Computed values

crystal & space group & system & theory & remark & overall reaction energy per removed atom [eV] \\
\hline
GaF$_{3}$(01$\bar{1}$2) at its fivefold site & - & reaction Ga* + 3 F* + Htfac(g) → Ga vacancy + GaF2(tfac)(g) + HF(g) (tfac = trifluoroacetylacetonate) at a top Ga atom (originally bonded to 5 F), surface unit cell of 2.01 nm² & ωB97M-V//r2SCAN+rVV10 & r2SCAN+rVV10 missed its lab check on which materials etch & 3.59 \\
F-covered monoclinic HfO$_{2}$($\bar{1}$11), 18.3 F atoms/nm² & - & reaction Hf* + 4 F* + 2 Si(CH3)3(OCH3)(g) → Hf vacancy + HfF2(OCH3)2(g) + 2 SiF(CH3)3(g) at a top Hf atom (originally bonded to 6 F; already out on the surface, 6.3 Å from its lattice site), rebuilt surface geometry, in-plane cell area 1.31 nm² & ωB97M-V//r2SCAN+rVV10 & r2SCAN+rVV10 missed its lab check on which materials etch; the surface has many rebuilt forms, and lower ones may exist; the surface is metastable, as it has a lower form & 2.31 \\
AlF$_{3}$(s) & R-3c & etch reaction AlF3(s) + 2 Hacnac(g) → AlF(acnac)2(g) + 2 HF(g) (acnac = 4-iminopent-2-en-2-olate) & rev-vdW-DF2//r2SCAN+rVV10 & only r2SCAN+rVV10 has a lab check's verdict & 2.14 \\
α-phase PdCl$_{2}$(110) & - & reaction Pd* + 2 Cl* + 2 NMe3(g) → Pd vacancy + PdCl2(NMe3)2(g) at a top Pd atom (originally bonded to 4 Cl), surface unit cell of 1.55 nm² & HSE06-D3(BJ)//r2SCAN+rVV10 & not checked against measurements & 2.07 \\
crystalline W & Im-3m & etch reaction W(s) + 2 CO(g) → W(CO)2(g) & rev-vdW-DF2//r2SCAN+rVV10 & not checked against measurements & 4.38 \\
ZnF$_{2}$(110) with a single extra ZnF$_{2}$ formula unit & - & reaction Zn* + 2 F* + H(Me2amd)(g) → ZnF(Me2amd)(g) + HF(g) (Me2amd = N,N'-dimethylacetamidinate) at the added Zn atom (originally bonded to 5 F), surface unit cell of 1.65 nm² & RPBE//r2SCAN+rVV10 & r2SCAN+rVV10 missed its lab check on which materials etch & 0.76 \\
NiF$_{2}$(s) & P42/mnm & etch reaction NiF2(s) + 2 pyridine(g) → NiF2(py)2(g) (py = pyridine) & ωB97M-V//r2SCAN+rVV10 & only r2SCAN+rVV10 has a lab check's verdict; a structure isn't fully relaxed; another spin state is close in energy & 0.90 \\
MgF$_{2}$(110) & - & reaction Mg* + 2 F* + 2 iPrOH(g) → Mg vacancy + Mg(OiPr)2(g) + 2 HF(g) at a top Mg atom (originally bonded to 5 F), surface unit cell of 1.58 nm² & r2SCAN+rVV10 & this method missed its lab check on which materials etch & 7.54 \\
LaF$_{3}$(0001) & - & reaction La* + 3 F* + 2 NH3(g) → La vacancy + LaF(NH2)2(g) + 2 HF(g) at a top La atom (originally bonded to 9 F), surface unit cell of 1.33 nm² & rev-vdW-DF2//r2SCAN+rVV10 & r2SCAN+rVV10 missed its lab check on which materials etch & 8.41 \\
MgCl$_{2}$(s) & R-3m & etch reaction MgCl2(s) + 2 Hdmae(g) → Mg(dmae)2(g) + 2 HCl(g) (dmae = 2-dimethylaminoethoxide) & RPBE//r2SCAN+rVV10 & only r2SCAN+rVV10 has a lab check's verdict & 2.24 \\
CaF$_{2}$(111) & - & reaction Ca* + 2 F* + pyridine(g) → Ca vacancy + CaF2(py)(g) (py = pyridine) at a top Ca atom (originally bonded to 7 F), surface unit cell of 1.52 nm² & HSE06-D3(BJ)//r2SCAN+rVV10 & not checked against measurements & 5.34 \\
BaF$_{2}$(111) & - & reaction Ba* + 2 F* + 2 SiH4(g) → Ba vacancy + BaH2(g) + 2 SiH3F(g) at a top Ba atom (originally bonded to 7 F), surface unit cell of 1.48 nm² & RPBE//r2SCAN+rVV10 & r2SCAN+rVV10 missed its lab check on which materials etch & 7.01 \\